Calculations on the (100) surface of Co2MoSi2V (Pmn21, orthorhombic) (t_film = 5.3 Å) with LDA yield a density of states N(E) averaged over approximately EF ± 0.2 eV of 1.157 states/eV per atom.
With LDA, we obtain for the (100) surface of Li9Al4 (P-1) (4.3 Å film) a density of states N(E) averaged over approximately EF ± 0.2 eV of 0.423 states/eV per atom.
With LDA, we obtain for the (101) surface of tetragonal Pt2Si (t_film = 9.8 Å) a density of states N(E) averaged over approximately EF ± 0.2 eV of 0.288 states/eV per atom.
Calculations on the (110) surface of C3HfNbTa (I4mm, tetragonal) (t_film = 4.5 Å) with rSCAN yield a density of states N(E) averaged over approximately EF ± 0.2 eV of 0.368 states/eV per atom.
Calculations on the (010) surface of Nb2O8VW (Cmm2, orthorhombic) (t_film = 3.4 Å) with revPBE (remark: not the ground state) yield a density of states N(E) averaged over approximately EF ± 0.2 eV of 0.345 states/eV per atom, a spin polarisation of the electronic states near the Fermi level of 35.55 % and a max. atomic spin moment ms of 2.513 μB.
With PBEsol, we obtain for a film, in (001) orientation, of Ru (approx. thickness 9 Å, Ir instead of the outermost Ru) a density of states N(E) averaged over approximately EF ± 0.2 eV of 1.318 states/eV per atom.
With PBE, we obtain for rutile MoO2 (P42/mnm, tetragonal) (remark: doubtful) a density of states N(E) averaged over approximately EF ± 0.2 eV of 0.306 states/eV per atom, a spin polarisation of the electronic states near the Fermi level of 67.96 % and a max. atomic spin moment ms of 1.146 μB.
With PBEsol, we obtain for a (11-20) film of AgAl3 (about 10 Å thick, with Hg for the outermost Ag) a density of states N(E) averaged over approximately EF ± 0.2 eV of 0.440 states/eV per atom.
With LDA, we obtain for the (001) surface of simple cubic Ge (t_film = 8.1 Å) a density of states N(E) averaged over approximately EF ± 0.2 eV of 0.564 states/eV per atom.
Calculations on CGe7 (Cm, monoclinic) with PBE+D3 yield a density of states N(E) averaged over approximately EF ± 0.2 eV of 0.072 states/eV per atom.
Calculations on the (0001) surface of Ni2Ga3 (P-3m1) (14.8 Å film) with PBEsol yield a density of states N(E) averaged over approximately EF ± 0.2 eV of 0.287 states/eV per atom.
Calculations on a film, in (110) orientation, of CuSe (approximately 8 Å thick) with revPBE yield a density of states N(E) averaged over approximately EF ± 0.2 eV of 0.865 states/eV per atom.